Computed values

gaseous BaI2, name: barium diiodide by binary-encounter-Bethe (BEB) theory on G0W0 levels//ωB97X-D3(BJ) (remark: this method missed its lab check; too low, as an outer core shell is left out) => total electron-impact ionization cross section at the peak 17.7 Å²
gaseous TeO2(OH)2, name: dihydroxodioxotellurium by binary-encounter-Bethe (BEB) theory on G0W0 levels//ωB97X-D3(BJ) (remark: this method missed its lab check) => total electron-impact ionization cross section at the peak 10.6 Å²
gaseous GeMeCl, name: chloro(methyl)germanium by binary-encounter-Bethe (BEB) theory on Hartree-Fock orbitals with an ωB97M-V threshold (remark: this method missed its lab check) => total electron-impact ionization cross section at the peak 9.85 Å²
gaseous LaCl2(NEtMe), name: dichloro(ethylmethylamido)lanthanum by binary-encounter-Bethe (BEB) theory on G0W0 levels//ωB97X-D3(BJ) (remark: not checked against measurements) => total electron-impact ionization cross section at the peak 24.3 Å², electron energy at which the ionization cross section peaks 69 eV
gaseous InMe(NH2), name: amido(methyl)indium by binary-encounter-Bethe (BEB) theory on Hartree-Fock orbitals with an ωB97M-V threshold (remark: this method missed its lab check) => total electron-impact ionization cross section at the peak 10.0 Å²
gaseous HfCl3(OAc), name: (acetato)trichlorohafnium by binary-encounter-Bethe (BEB) theory on G0W0 levels//ωB97X-D3(BJ) (remark: not checked against measurements) => total electron-impact ionization cross section at the peak 21.1 Å², electron energy at which the ionization cross section peaks 77 eV
gaseous GeCl2(PMe3), name: dichloro(trimethylphosphine)germanium by binary-encounter-Bethe (BEB) theory on Hartree-Fock orbitals with an ωB97M-V threshold (remark: this method missed its lab check) => total electron-impact ionization cross section at the peak 21.8 Å²
gaseous SiO(OH)2, name: dihydroxooxosilicon by binary-encounter-Bethe (BEB) theory on Hartree-Fock orbitals with an ωB97M-V threshold (remark: this method missed its lab check) => total electron-impact ionization cross section at the peak 7.38 Å²
gaseous PS, name: phosphorus monosulfide by binary-encounter-Bethe (BEB) theory on Hartree-Fock orbitals with an ωB97M-V threshold (remark: this method missed its lab check) => total electron-impact ionization cross section at the peak 7.27 Å²
gaseous POF, name: fluorooxophosphorus by binary-encounter-Bethe (BEB) theory on Hartree-Fock orbitals with an ωB97M-V threshold (remark: this method missed its lab check) => total electron-impact ionization cross section at the peak 4.80 Å²
gaseous GeCl3(OSiH3), name: trichloro(siloxy)germane by binary-encounter-Bethe (BEB) theory on G0W0 levels//ωB97X-D3(BJ) (remark: this method missed its lab check) => total electron-impact ionization cross section at the peak 18.1 Å²
gaseous GeH2(OH2), name: aquadihydridogermanium by binary-encounter-Bethe (BEB) theory on Hartree-Fock orbitals with an ωB97M-V threshold (remark: this method missed its lab check) => total electron-impact ionization cross section at the peak 7.28 Å²